Simulation summary

| Formula | System | Functional | Remark | Result |
|---|---|---|---|---|
| sublimation 1/2 Ga2(C5H10N)2H4(s) → GaC5H12N(g) (C5H10N has SMILES C1CC[N-]CC1) | P21/c molecular crystal with 2 formula units in the primitive unit cell | PBE0-D4//rev-vdW-DF2 | the same calculation in rev-vdW-DF2 missed its lab check on differences between like compounds | static sublimation energy without vibrational contributions 152.4 kJ mol⁻¹; heat of sublimation at 298 K 146.5 kJ mol⁻¹ |
| sublimation Zr2(NMe2)6I2(s) → Zr2(NMe2)6I2(g) | P-1 molecular crystal with 2 formula units in the primitive unit cell | r2SCAN+rVV10//rev-vdW-DF2 | the same calculation in rev-vdW-DF2 missed its lab check on differences between like compounds | static sublimation energy without vibrational contributions 167.9 kJ mol⁻¹; sublimation enthalpy at 298 K, estimated as the static lattice energy magnitude minus 2RT 163.0 kJ mol⁻¹ |
| the sublimation Ga2(C8H18As)2(Et)4(s) → Ga2(C8H18As)2(Et)4(g) (C8H18As has SMILES CC(C)(C)[As-]C(C)(C)C) | molecular crystal, space group P2/c, 2 formula units per primitive cell, hypothetical packing copied from the In analogue | r2SCAN-D4//rev-vdW-DF2 | the same calculation in rev-vdW-DF2 missed its lab check on differences between like compounds | static sublimation energy without vibrational contributions 135.3 kJ mol⁻¹; heat of sublimation at 298 K 132.4 kJ mol⁻¹; ΔE_disp (D4 part of the static sublimation energy) 100.6 kJ mol⁻¹ |
| solid Cu(C4H2Cl6N3)2 (C4H2Cl6N3 has SMILES N=C(N=C([NH-])C(Cl)(Cl)Cl)C(Cl)(Cl)Cl) | molecular crystal, space group P-1, Z = 1 in the primitive cell | rev-vdW-DF2 | this method missed its lab check on differences between like compounds; this functional's sublimation energies depend on the pseudopotentials | static sublimation energy without vibrational contributions 175.6 kJ mol⁻¹; heat of sublimation at 298 K 171.3 kJ mol⁻¹; intermolecular cohesive energy (molecules fixed in their crystal conformation) 185.6 kJ mol⁻¹; energy change on relaxing an isolated molecule from its crystal geometry -10.0 kJ mol⁻¹ |